First-principles data

* tetragonal Ga3PAs2(1 0 0) slab [I-4m2, No. 119], 7.9 Å thick layer: PBEsol calculated band gap 0.93 eV
* monoclinic Zr7HfC6N2 [C2/m, No. 12]: r2SCAN mean density of states in a window of roughly ±0.4 eV centred on EF 0.175 states/eV per atom, energy relative to the composition-weighted average of HfZr7N8 and HfZr7C8 in their C2/m forms -51.97 meV atom⁻¹